r2SCAN+rVV10 predicts that Cd3TeSe2 (No. 9) has a formation enthalpy of -0.6 eV/atom.
r²SCAN gives PdAu7 (No. 225) a formation enthalpy of 0.0 eV/atom.